DFT results

According to PBE, cesium strontium bromide (No. 62) has a maximum first-shell bond length around cesium of 4.137 Å.